Computed values

Task: estimate the PBE result for CsRbI8 (Pc) (+1% biaxial strain in the (001) plane).
Answer: energy relative to the unstrained cell 0.230 meV/atom and mean in-plane stress, positive in tension 0.081 GPa

Task: estimate the PBEsol result for alpha-Si3N4 (-1.6% biaxial strain in the (0001) plane).
Answer: lattice constant a 7.647 Å, lattice constant c 5.689 Å, density 3.235 g/cm³, mean distance to the nearest neighbour 1.720 Å, shortest distance from Si to its first shell of neighbours 1.714 Å and longest distance from Si to its first shell of neighbours 1.745 Å
When unstrained Si3N4 (α, P31c) is measured, a = 7.75, c = 5.62 Å and the density is 3.19 g/cm³.